Calculated properties

Calculations on ring opening of adsorbed cyclo[C(CC)CCCCHCH] to CCHCHC(CC)CC* on Ru(10-11) with optB88-vdW//rev-vdW-DF2 (remark: not checked against measurements) yield a reaction energy at infinite separation of the adsorbed species of -0.69 eV. Calculations on the reaction MoHCp2* → MoH(Cp)* + (Cp)* on Mo(111) with rev-vdW-DF2 (remark: this method puts whole depositions too far uphill) yield a reaction energy at infinite separation of the adsorbed species of -0.66 eV.